Simulation summary

Task: estimate the DFT-PBEsol result for monoclinic Zr<sub>6</sub>CN<sub>5</sub> (No. 12).
Answer: E<sub>f</sub> -1.82 eV/atom

Task: estimate the LAK result for orthorhombic BaSr<sub>2</sub>TaN<sub>3</sub> (No. 38) (remark: doubtful: it includes the strain energy of another functional's geometry).
Answer: E<sub>f</sub> -1.03 eV/atom

Q: What does DFT-r2SCAN give for monoclinic SrCoTeO<sub>5</sub> (No. 15)?
A: The E<sub>f</sub> is -1.77 eV/atom.

Task: estimate the DFT-PBEsol result for Hf2Fe2Cu (C2/c).
Answer: E<sub>f</sub> -0.15 eV/atom

Q: What does DFT-PBEsol give for Ag3AuAl2 (Amm2)?
A: The E<sub>f</sub> is -0.19 eV/atom.

Task: estimate the SOGGA result for tetragonal PtCd<sub>4</sub> (No. 87) (remark: doubtful: it includes the strain energy of another functional's geometry).
Answer: E<sub>f</sub> -0.15 eV/atom

Task: estimate the DFT-r2SCAN result for monoclinic InTeS (No. 14).
Answer: E<sub>f</sub> -0.50 eV/atom

Task: estimate the DFT-PBEsol result for Sr2CaBN3 (P4/mmm).
Answer: E<sub>f</sub> -1.04 eV/atom

Q: What does DFT-r2SCAN give for monoclinic TaSn<sub>3</sub>Te<sub>4</sub>S<sub>2</sub>Se<sub>2</sub> (No. 6) (remark: doubtful: it includes the strain energy of another functional's geometry)?
A: The E<sub>f</sub> is -0.38 eV/atom.

Task: estimate the DFT-r2SCAN result for tetragonal Y<sub>5</sub>AuCu<sub>4</sub> (No. 123).
Answer: E<sub>f</sub> -0.38 eV/atom

Q: What does DFT-PBEsol give for monoclinic Mg<sub>4</sub>ZnS<sub>3</sub>Se<sub>2</sub> (No. 8)?
A: The E<sub>f</sub> is -1.21 eV/atom.

Task: estimate the DFT-HSE06 result for NbMo5CN5 (Pm).
Answer: E<sub>f</sub> -0.44 eV/atom

In the lab, Tl2CO3 (C2/m) shows a formation enthalpy of -700 kJ/mol (298 K).
Task: estimate the r2SCAN+rVV10 result for monoclinic Tl<sub>2</sub>CO<sub>3</sub> (No. 12).
Answer: E<sub>f</sub> -1.25 eV/atom

Q: What does rev-vdW-DF2 give for tetragonal Hf<sub>3</sub>Ti<sub>4</sub>N<sub>7</sub> (No. 107) (remark: doubtful: it includes the strain energy of another functional's geometry)?
A: The E<sub>f</sub> is -1.93 eV/atom.

Q: What does DFT-r2SCAN give for orthorhombic Pb<sub>8</sub>Te<sub>7</sub>Se (No. 42)?
A: The E<sub>f</sub> is -0.48 eV/atom.

Q: What does PET-OMAD-S (machine-learned potential) give for orthorhombic PbGe<sub>4</sub> (No. 44)?
A: The E<sub>f</sub> is 0.14 eV/atom.